An ordered monolayer of the thiol C12H23F3S (R-SH → RS* + H*, R = 12,12,12-trifluorododecyl, H* on a surface anion) on clean α-Al2O3(0001) surface (areal density 2.56 nm⁻², 1-molecule supercell) was studied in BEEF-vdW on rev-vdW-DF2 geometries (remark: this kind of calculation missed its lab check; such changes were mostly too negative), where its change in work function on coating (the step in the vacuum level, with no band bending) equals 1.40 eV.
An ordered monolayer of the amine C6H7N (R-NH2 → RNH2*, R = phenyl) on bare Co(0001) (3.17 molecules per nm², 1 per cell) was studied in r²SCAN+rVV10 on rev-vdW-DF2 geometries (remark: this kind of calculation missed its lab check; such changes were mostly too negative), where its change in work function on coating equals -2.01 eV.
An ordered monolayer of the phosphonic acid C12H11O3P (R-PO(OH)2 → RPO3H* + ½ H2, R = biphenyl-4-yl) on (110) face of bare molybdenum (areal density 4.09 nm⁻², 2-molecule supercell) was studied in r²SCAN+rVV10 on rev-vdW-DF2 geometries (remark: this kind of calculation missed its lab check; such changes were mostly too negative), where its change in work function on coating equals -2.60 eV.
An ordered monolayer of the phosphonic acid C4H11O3P (R-PO(OH)2 → RPO3* + H2, R = butyl) on (100) face of bare copper (areal density 5.26 nm⁻², 2-molecule supercell) was studied in rev-vdW-DF2 (remark: this kind of calculation missed its lab check; such changes were mostly too negative), where its change in work function on coating equals 0.38 eV.
Within r²SCAN+rVV10 on rev-vdW-DF2 geometries, an ordered monolayer of the silanetriol C11H26O4Si (O-H* + R-Si(OH)3 → O-Si(OH)2R* + H2O, R = 11-hydroxyundecyl) on silanol-terminated (101) alpha-cristobalite SiO2 with 4.9 Q³ Si-OH sites per nm² (areal density 2.45 nm⁻², 1-molecule supercell) (remark: this kind of calculation missed its lab check; such changes were mostly too negative; the silanes aren't cross-linked) is found to have a change in work function on coating (the step in the vacuum level, with no band bending) of -0.61 eV.
An ordered monolayer of the phosphonic acid C4H11O3P (R-PO(OH)2 → RPO3* + H2, R = butyl) on (0001) face of bare ruthenium (areal density 3.17 nm⁻², 1-molecule supercell) was studied in BEEF-vdW on rev-vdW-DF2 geometries (remark: this kind of calculation missed its lab check; such changes were mostly too negative), where its change in work function on coating equals -0.69 eV.
An ordered monolayer of the phosphonic acid C12H11O3P (R-PO(OH)2 → RPO3H* + H*, R = biphenyl-4-yl, H* on a surface anion) on clean (-111) surface of monoclinic HfO2 (areal density 4.58 nm⁻², 2-molecule supercell) was studied in r²SCAN+rVV10 on rev-vdW-DF2 geometries (remark: this kind of calculation missed its lab check; such changes were mostly too negative; a proton has passed between the heads, so the equation gives their average form), where its change in work function on coating (the step in the vacuum level, with no band bending) equals -1.57 eV.
An ordered monolayer of the thiol C11H24S (R-SH → RS* + ½ H2, R = undecyl) on (110) face of bare tungsten (areal density 4.72 nm⁻², 1-molecule supercell) was studied in rev-vdW-DF2 (remark: this kind of calculation missed its lab check; such changes were mostly too negative), where its change in work function on coating equals -2.05 eV.
Within rev-vdW-DF2, an ordered monolayer of the phosphonic acid C12H11O3P (R-PO(OH)2 → RPO3H* + H*, R = biphenyl-4-yl, H* on a surface anion) on bare Cu2O(111) (3.23 molecules per nm², 1 per cell) (remark: this kind of calculation missed its lab check; such changes were mostly too negative; a non-stoichiometric surface may be more stable; includes a rearrangement of the surface) is found to have a change in work function on coating (the step in the vacuum level, with no band bending) of -0.91 eV.
An ordered monolayer of the thiol C11H24S (R-SH → RS* + ½ H2, R = undecyl) on bare TiN(100) (3.74 molecules per nm², 1 per cell) was studied in BEEF-vdW on rev-vdW-DF2 geometries (remark: this kind of calculation missed its lab check; such changes were mostly too negative), where its change in work function on coating equals 1.02 eV.
An ordered monolayer of the phosphonic acid C11H25O4P (R-PO(OH)2 → RPO3H* + H*, R = 11-hydroxyundecyl, H* on a surface anion) on anatase-type TiO2 with a clean exposed (101) plane (areal density 2.58 nm⁻², 1-molecule supercell) was studied in rev-vdW-DF2 (remark: this kind of calculation missed its lab check; such changes were mostly too negative), where its change in work function on coating (the step in the vacuum level, with no band bending) equals -0.79 eV.
Within optB88-vdW on rev-vdW-DF2 geometries, an ordered monolayer of the thiol C12H23F3S (R-SH → RS* + H*, R = 12,12,12-trifluorododecyl, H* on a surface anion) on bare monoclinic WO3(001) (3.69 molecules per nm², 2 per cell) (remark: this kind of calculation missed its lab check; such changes were mostly too negative; protons moved, so the layer isn't quite the equation's product) is found to have a change in work function on coating (the step in the vacuum level, with no band bending) of 0.14 eV.
Within rev-vdW-DF2, an ordered monolayer of the carboxylic acid C19H38O2 (R-COOH → RCOO* + ½ H2, R = octadecyl) on (110) face of bare tantalum (areal density 3.72 nm⁻², 2-molecule supercell) (remark: this kind of calculation missed its lab check; such changes were mostly too negative; a carboxylate has bent over, and binds through its carbon too) is found to have a change in work function on coating of -1.78 eV.